[r2SCAN+rVV10] BaCaTe2 (#160): me* = 0.55 m0
[r2SCAN] SrAu10Al2 (Fmmm): average volume of strontium atoms by Bader partitioning = 17.8 Å3, average volume of gold atoms by Bader partitioning = 21.8 Å3, average volume of aluminum atoms by Bader partitioning = 5.8 Å3
[r2SCAN+rVV10] TaSe5 (#63): colour parameter L* = 67, color coordinate a* = 2, color parameter b* = 8, CIELAB chroma C* = 8
[r2SCAN] Ag5Zn (#189): compression modulus = 104 GPa
[r2SCAN] Cs3YTa2O8 (#164): calculated minimum vertical band gap in the presence of SOC = 5.28 eV
[r2SCAN+rVV10] chalcostibite-type CuSbSe2: elastic constant C11 = 94.7 GPa, elastic constant C12 = 24.8 GPa, elastic constant C13 = 28.1 GPa, elastic constant C22 = 92.6 GPa, elastic constant C23 = 39.4 GPa, elastic constant C33 = 71.6 GPa
[r2SCAN+rVV10] CdIn2SnAs4 (#121): elastic constant C11 = 81.9 GPa, elastic constant C12 = 47.2 GPa, elastic constant C13 = 47.5 GPa, elastic constant C33 = 80.4 GPa, elastic constant C44 = 36.7 GPa, elastic constant C66 = 36.1 GPa
[r2SCAN] Mg3Ga8 (#71): interband imaginary permittivity ε″ at 3 eV = 21, interband imaginary permittivity ε″ at 5 eV = 3.9